First-principles data

According to r²SCAN, monoclinic Ca8CuGa2 in #12 has an E_f of -0.21 eV/atom. According to r2SCAN+rVV10, monoclinic C12H10MnN2O6 in #15 has an E_f of -0.49 eV/atom. According to r²SCAN, orthorhombic KLi2As in #59 has a magnitude of CQ(Li) of 0.293 MHz, a position of the highest-frequency peak in the lithium NQR spectrum of 0.146 MHz, an arsenic electric field gradient (Vzz) of 6.33 ×10²¹ V/m², an EFG asymmetry (As) of 0.48, a magnitude of CQ(As) of 47.6 MHz and a position of the highest-frequency peak in the arsenic NQR spectrum of 24.7 MHz. According to r²SCAN, orthorhombic LaRhC2 in #38 has a La 5d orbital occupancy per atom of 1.8, a centroid of the occupied La 5d PDOS (EF = 0) of -3.51 eV, a La 4f orbital occupancy per atom of 0.2, a centroid of the occupied La 4f PDOS (EF = 0) of -2.18 eV, a Rh 4d orbital occupancy per atom of 8.1 and a centroid of the occupied Rh 4d PDOS (EF = 0) of -2.62 eV.